Simulation summary

crystal, symmetry, case, functional, density of states within about 0.4 eV of the Fermi energy [states/eV per atom]
Ti3VPdSi3, "Pm, no. 6", "neutral vacancy on the Pd sublattice, 32 atoms per supercell", DFT-LDA, 0.837